Computed values

Fe3Pa (No. 194) / r²SCAN / net magnetization 1.32 Bohr magnetons per atom
IrRh5Se8 (No. 10), (101)-oriented surface / r²SCAN / γ_surf 0.33 J/m²